crystal, space group, case, theory, remark, Fermi contact term for ⁶⁹Ga [MHz], dipolar hyperfine coupling T(⁶⁹Ga) (A∥ = A_iso + 2T) [MHz]
α-gallium(III) nitride, -, "molybdenum interstitial (Mo_i), charge +1, spin 1/2, about C3v symmetry, nucleus: Ga with 4 N at 1.92 to 1.95 Å, 4.13 Å from the atom with the most spin, mean of 3 alike", PBEsol on HSE06 geometries, the isotropic part lacks core polarization, -3.83, 1.06
monoclinic gallium(III) oxide, -, "complex formed by a gallium vacancy and tin at the gallium position (VGa–SnGa), charge -1, spin 1/2, on the Ga site with 4 O at a mean 1.84 Å and the Ga site with 4 O at a mean 1.84 Å, about Cs symmetry, nucleus: Ga with 4 O at 1.83 to 1.86 Å, 3.27 Å from the atom with the most spin, mean of 2 alike", r²SCAN on HSE06 geometries, this charge is never the stable one; the isotropic part lacks core polarization; in a test radical the isotropic part was over 25% off the all-electron value, -4.22, 0.40
ZB gallium(III) arsenide, -, "tantalum at the gallium position (TaGa), charge 0, spin 1, about Td symmetry, nucleus: Ga with 4 As at 2.45 to 2.46 Å, 4.04 Å from the atom with the most spin, mean of 12 alike", DD-PBE0 on HSE06 geometries, the isotropic part lacks core polarization, 85.7, 2.28
zinc-blende GaP, F-43m, "Nb on Ga's site, charge +1, spin 1/2, about D2d symmetry, nucleus: Ga with 4 P at 2.35 to 2.41 Å, 3.88 Å from the atom with the most spin, mean of 4 alike", r²SCAN on HSE06 geometries, the isotropic part lacks core polarization; in a test radical the isotropic part was over 25% off the all-electron value, 5.76, -0.79